Task: estimate the hybrid DFT (HSE06) result for V_N–Ge_Si in beta-silicon nitride (N site type: 3 × Si at mean 1.73 Å, spin polarization 0 μB at q = +1 and 1 μB at q = 0, metastable minimum used for q = +1) (remark: such values missed their lab check).
Answer: PL band width W(0 K) for electron capture by the +1 state 0.55 eV and photoluminescence linewidth at 0 K for recombination of a valence-band hole with the defect in charge state 0 0.55 eV

Task: estimate the HISS result for the Mo_Hf defect in monoclinic hafnium oxide (μ_tot(q = -3) = 1 μB, μ_tot(q = -4) = 0 μB, q = -3 in a metastable atomic configuration) (remark: one charge is never the lowest (negative U); the host also self-traps holes; such values missed their lab check).
Answer: photoluminescence linewidth at 0 K for recombination of a valence-band hole with the defect in charge state -4 0.49 eV

Task: estimate the HISS result for the V_O defect in beta-gallium oxide (O site type: 3 × Ga at mean 1.91 Å, spin polarization 1 μB at q = +1 and 0 μB at q = 0, metastable minimum used for q = 0) (remark: one charge is never the lowest (negative U); the host also self-traps holes; such values missed their lab check).
Answer: photoluminescence linewidth at 0 K for recombination of a valence-band hole with the defect in charge state 0 0.55 eV

Q: What does DD-r2SCAN give for the Ag_i defect in α-quartz silica in P3_221, trigonal (net spin moment: 1 μB for charge +2, 0 μB for charge +1) (remark: such values missed their lab check)?
A: The PL band width W(0 K) for electron capture by the +2 state is 0.65 eV.

Q: What does DD-r2SCAN give for the V_Zr defect in ordered Hf0.5Zr0.5O2 in Pc, monoclinic (μ_tot(q = -3) = 1 μB, μ_tot(q = -4) = 0 μB, q = -4 in a metastable atomic configuration) (remark: one charge is never the lowest (negative U); the host also self-traps holes; such values missed their lab check)?
A: The photoluminescence linewidth at 0 K for recombination of a valence-band hole with the defect in charge state -4 is 0.52 eV.

Task: estimate the DFT (r2SCAN) result for Ni on Si's site in 3C-SiC in F-43m (net spin 2 μB at charge 0 and 3 μB at charge -1) (remark: such values missed their lab check).
Answer: PL band width W(0 K) for electron capture by the 0 state 0.34 eV and photoluminescence linewidth at 0 K for recombination of a valence-band hole with the defect in charge state -1 0.31 eV

Task: estimate the DFT (r2SCAN) result for the Ir_Al defect in sapphire (alumina) (net spin moment: 2 μB for charge +2, 1 μB for charge +1) (remark: such values missed their lab check).
Answer: PL band width W(0 K) for electron capture by the +2 state 0.68 eV

Task: estimate the HISS result for Zn_Si–C_Si in diamond cubic silicon (net spin moment: 2 μB for charge 0, 1 μB for charge -1) (remark: the spin is unsure; such values missed their lab check).
Answer: PL band width W(0 K) for electron capture by the 0 state 0.18 eV and photoluminescence linewidth at 0 K for recombination of a valence-band hole with the defect in charge state -1 0.16 eV

Task: estimate the DD-r2SCAN result for the Y_Si defect in zincblende Si0.5Ge0.5 (ordered alloy, total magnetic moment 1 μB for q = 0 and 0 μB for q = -1) (remark: such values missed their lab check).
Answer: PL band width W(0 K) for electron capture by the 0 state 0.04 eV and photoluminescence linewidth at 0 K for recombination of a valence-band hole with the defect in charge state -1 0.10 eV

Q: What does HISS give for the V_As defect in zincblende gallium arsenide in F-43m, cubic (net spin moment: 0 μB for charge +1, 1 μB for charge 0) (remark: one charge is never the lowest (negative U); such values missed their lab check)?
A: The photoluminescence linewidth at 0 K for recombination of a valence-band hole with the defect in charge state 0 is 0.16 eV.

Task: estimate the DFT (r2SCAN) result for the Mo_C defect in C (carbon) in Fd-3m, cubic (net spin moment: 2 μB for charge 0, 1 μB for charge -1) (remark: such values missed their lab check).
Answer: PL band width W(0 K) for electron capture by the 0 state 0.11 eV and photoluminescence linewidth at 0 K for recombination of a valence-band hole with the defect in charge state -1 0.12 eV

Task: estimate the HISS result for the V_Ge defect in diamond-cubic germanium in Fd-3m, cubic (net spin moment: 1 μB for charge -3, 0 μB for charge -4) (remark: such values missed their lab check).
Answer: photoluminescence linewidth at 0 K for recombination of a valence-band hole with the defect in charge state -4 0.06 eV

Task: estimate the DD-r2SCAN result for V_Ga–Sc_Ga in α-gallium nitride (net spin moment: 2 μB for charge -1, 1 μB for charge -2) (remark: such values missed their lab check).
Answer: PL band width W(0 K) for electron capture by the -1 state 0.41 eV and photoluminescence linewidth at 0 K for recombination of a valence-band hole with the defect in charge state -2 0.39 eV

Q: What does DFT (r2SCAN) give for the W_Ga defect in zincblende gallium phosphide in F-43m, cubic (net spin moment: 2 μB for charge +1, 1 μB for charge 0) (remark: such values missed their lab check)?
A: The PL band width W(0 K) for electron capture by the +1 state is 0.12 eV and the photoluminescence linewidth at 0 K for recombination of a valence-band hole with the defect in charge state 0 is 0.12 eV.